DFT results

When a neutral Co vacancy (V_Co) (next to 4 Al and 4 Ga) in ordered CoGa0.25Al0.75 (space group Pmmm, no. 47) (32-atom supercell) is calculated with DFT-r2SCAN, the mean radial displacement of the defect's first coordination shell (positive outward) is -0.080 angstrom and the maximum host-atom displacement is 0.092 angstrom. When a neutral Pd vacancy (site 3 of 3) in Pd5Au2Ag (space group Pbam) (32-atom cell) is calculated with DFT-r2SCAN, the mean radial displacement of the defect's first coordination shell (positive outward) is -0.032 angstrom and the maximum host-atom displacement is 0.090 angstrom. We ran DFT-r2SCAN on a neutral Ir vacancy (V_Ir) in CoIrZr2 (space group R-3m, no. 166) (32-atom supercell) and found that its mean radial displacement of the defect's first coordination shell (positive outward) is -0.075 angstrom and its maximum host-atom displacement is 0.076 angstrom. We ran DFT-PBEsol on a neutral In vacancy (V_In) in TiMnInS3 (space group Cmcm, no. 63) (36-atom supercell) (remark: not the ground state) and found that its mean radial displacement of the defect's first coordination shell (positive outward) is -0.028 angstrom and its maximum host-atom displacement is 0.174 angstrom. When a neutral N vacancy (V_N) in Ta2ZnN4 (space group Fd-3m, no. 227) (28-atom supercell) is calculated with DFT-r2SCAN, the mean radial displacement of the defect's first coordination shell (positive outward) is 0.025 angstrom and the maximum host-atom displacement is 0.217 angstrom. We ran DFT-r2SCAN on a neutral Mg vacancy in MgGa2Al2 (space group I4/mmm) (45-atom cell) and found that its mean radial displacement of the defect's first coordination shell (positive outward) is -0.007 angstrom and its maximum host-atom displacement is 0.080 angstrom. When a neutral Al-on-Zn antisite in Ir2ZnAl (space group P4/mmm) (32-atom cell) is calculated with DFT-r2SCAN, the mean radial displacement of the defect's first coordination shell (positive outward) is -0.022 angstrom and the maximum host-atom displacement is 0.022 angstrom. We ran DFT-r2SCAN on a neutral I vacancy in Rb2MnI6 (space group Fm-3m) (36-atom cell) and found that its mean radial displacement of the defect's first coordination shell (positive outward) is 0.172 angstrom and its maximum host-atom displacement is 0.282 angstrom. We ran DFT-r2SCAN on neutral antisite Ti on the Pd sublattice (Ti_Pd) in Cu2PdTi2 (space group P4/nmm, no. 129) (40-atom supercell) and found that its mean radial displacement of the defect's first coordination shell (positive outward) is 0.013 angstrom and its maximum host-atom displacement is 0.089 angstrom. We ran DFT-r2SCAN on a neutral C vacancy (V_C) (site 2 of 2) in Zr8C4N3O (space group R-3m, no. 166) (32-atom supercell) and found that its mean radial displacement of the defect's first coordination shell (positive outward) is 0.063 angstrom and its maximum host-atom displacement is 0.067 angstrom. We ran DFT-r2SCAN on a neutral V-on-Ta antisite (next to 3 Ta, 1 Ti and 12 V) in TiTa3V8 (space group P3m1) (36-atom cell) and found that its mean radial displacement of the defect's first coordination shell (positive outward) is -0.022 angstrom and its maximum host-atom displacement is 0.032 angstrom. When a neutral Zn vacancy in Zr6FeZn (space group C2/m) (32-atom cell) is calculated with DFT-r2SCAN, the mean radial displacement of the defect's first coordination shell (positive outward) is -0.103 angstrom and the maximum host-atom displacement is 0.131 angstrom. When a neutral O vacancy (V_O) (5-fold site) in Ta3Sr2NaO9 (space group P-3m1, no. 164) (30-atom supercell) is calculated with DFT-r2SCAN, the mean radial displacement of the defect's first coordination shell (positive outward) is -0.067 angstrom and the maximum host-atom displacement is 0.164 angstrom. We ran DFT-HSE06 on a neutral V-on-Ag antisite in K2AgVS4 (space group C2/c) (32-atom cell) and found that its mean radial displacement of the defect's first coordination shell (positive outward) is -0.310 angstrom and its maximum host-atom displacement is 0.389 angstrom. We ran DFT-r2SCAN on a neutral P-on-Se antisite (site 1 of 2) in La6AsP2Se3 (space group C2/m) (36-atom cell) and found that its mean radial displacement of the defect's first coordination shell (positive outward) is -0.084 angstrom and its maximum host-atom displacement is 0.089 angstrom. We ran DFT-r2SCAN on neutral antisite Al on the Ti sublattice (Al_Ti) in D019 AlTi3 (24-atom supercell) and found that its mean radial displacement of the defect's first coordination shell (positive outward) is -0.005 angstrom and its maximum host-atom displacement is 0.060 angstrom. We ran r2SCAN+rVV10 on a neutral Mo vacancy (Vac_Mo) (site 1 of 2) in SnVMo2S8 (space group P3m1, no. 156) (36-atom supercell) and found that its mean radial displacement of the defect's first coordination shell (positive outward) is 0.061 angstrom and its maximum host-atom displacement is 0.331 angstrom. When a neutral Fe vacancy in monoclinic FeNbO4 (space group P2/c) (24-atom cell) is calculated with DFT-r2SCAN, the mean radial displacement of the defect's first coordination shell (positive outward) is 0.174 angstrom and the maximum host-atom displacement is 0.254 angstrom. When a neutral Al vacancy (V_Al) (8-fold site) in Al2NiRu2 (space group I4mm, no. 107) (25-atom supercell) is calculated with DFT-r2SCAN, the mean radial displacement of the defect's first coordination shell (positive outward) is -0.141 angstrom and the maximum host-atom displacement is 0.217 angstrom. We ran DFT-PBEsol on a neutral Ti vacancy in Ga2Ti2O7 (space group P21/c) (44-atom cell) and found that its mean radial displacement of the defect's first coordination shell (positive outward) is -0.188 angstrom and its maximum host-atom displacement is 0.948 angstrom. When a neutral Se vacancy (V_Se) (next to 2 Cd and 2 Zn) in Zn3HgCd2Se6 (space group Cm, no. 8) (36-atom supercell) is calculated with DFT-HSE06, the mean radial displacement of the defect's first coordination shell (positive outward) is -0.090 angstrom and the maximum host-atom displacement is 0.755 angstrom. We ran DFT-r2SCAN on a neutral Co vacancy in HfCo2Ga (space group P63/mmc) (32-atom cell) and found that its mean radial displacement of the defect's first coordination shell (positive outward) is -0.027 angstrom and its maximum host-atom displacement is 0.292 angstrom. When a neutral Se vacancy (V_Se) (site 1 of 2) in ordered ZnSe0.75Te0.25 (space group Pmm2, no. 25) (32-atom supercell) is calculated with r2SCAN+D3(BJ), the mean radial displacement of the defect's first coordination shell (positive outward) is -0.204 angstrom and the maximum host-atom displacement is 0.271 angstrom. When neutral antisite Mg on the Ir sublattice (Mg_Ir) in Ir2TaMg (space group P4/mmm, no. 123) (32-atom supercell) is calculated with DFT-r2SCAN, the mean radial displacement of the defect's first coordination shell (positive outward) is 0.040 angstrom and the maximum host-atom displacement is 0.099 angstrom. When a neutral Pd vacancy (V_Pd) in Pd2Ta3 (space group I4/mmm, no. 139) (25-atom supercell) is calculated with DFT-r2SCAN, the mean radial displacement of the defect's first coordination shell (positive outward) is -0.036 angstrom and the maximum host-atom displacement is 0.105 angstrom. When neutral antisite In on the Ti sublattice (In_Ti) (6-fold site) in InTi3N2 (space group P63/mmc, no. 194) (48-atom supercell) is calculated with DFT-r2SCAN, the mean radial displacement of the defect's first coordination shell (positive outward) is 0.066 angstrom and the maximum host-atom displacement is 0.087 angstrom. When a neutral S vacancy (V_S) (site 1 of 4) in SnTiS4 (space group P-3m1, no. 164) (36-atom supercell) is calculated with r2SCAN+D3(BJ), the mean radial displacement of the defect's first coordination shell (positive outward) is 0.355 angstrom and the maximum host-atom displacement is 0.375 angstrom. We ran DFT-r2SCAN on a neutral In vacancy (V_In) (site 3 of 5) in GaIn5P5As (space group Pmm2, no. 25) (24-atom supercell) and found that its mean radial displacement of the defect's first coordination shell (positive outward) is -0.092 angstrom and its maximum host-atom displacement is 0.119 angstrom. We ran DFT-r2SCAN on a neutral Nb vacancy in NbW4Mo5 (space group P4/mmm) (40-atom cell) and found that its mean radial displacement of the defect's first coordination shell (positive outward) is -0.022 angstrom and its maximum host-atom displacement is 0.031 angstrom. We ran DFT-r2SCAN on a neutral Al vacancy (site 1 of 5) in WMoAl10 (space group P312) (36-atom cell) and found that its mean radial displacement of the defect's first coordination shell (positive outward) is -0.033 angstrom and its maximum host-atom displacement is 0.122 angstrom. We ran DFT-r2SCAN on a neutral Ti vacancy (V_Ti) in NiTiSi (space group P-62m, no. 189) (27-atom supercell) and found that its mean radial displacement of the defect's first coordination shell (positive outward) is -0.032 angstrom and its maximum host-atom displacement is 0.328 angstrom. When a neutral Zr vacancy in Zr4As3 (space group I-43d) (28-atom cell) is calculated with DFT-r2SCAN, the mean radial displacement of the defect's first coordination shell (positive outward) is -0.028 angstrom and the maximum host-atom displacement is 0.130 angstrom.